A film, in (110) orientation, of AgIn5 (t ≈ 9 Å, outermost In atoms replaced with Cd) was studied in DFT-LDA, where its work function equals 4.4 eV.
Within DFT (r2SCAN), orthorhombic Al2Ni3(100) in #43 (6.3 Å thick layer) is found to have a density of states within about 0.2 eV of the Fermi level of 0.635 states/eV per atom.
Within DFT (r2SCAN), monoclinic NbO5Ta(010) in #11 (3.8 Å thick layer) is found to have a calculated smallest direct gap of 3.305 eV.
monoclinic CoPS(010) in #14 (5.3 Å thick layer) was studied in DFT (r2SCAN), where its mean distance to the nearest neighbour equals 2.143 Å, its distance between the film's outermost nuclei equals 4.085 Å and its shortest distance between two atoms equals 2.134 Å.
cubic AgAuSn in #216 was studied in hybrid DFT (HSE06), where its density of states within about 0.2 eV of the Fermi level equals 0.327 states/eV per atom and its mean Fermi velocity equals 12.74 10⁵ m/s.
Within SevenNet-l3i5 (machine-learned potential), orthorhombic Mo3ReSn4W4 in #38 is found to have a transverse speed of sound in a polycrystal of 1.777 km/s and an elastic Debye temperature of 222.2 K.
triclinic AlAsGa3P2Sb in #1 was studied in DFT (PBEsol), where its formation energy equals -0.3 eV per atom.
rhombohedral CNbTi(11-20) in #160 (7.7 Å thick layer) was studied in optPBE-vdW (remark: doubtful: it includes the strain energy of another functional's geometry), where its surface energy equals 3.1 J/m².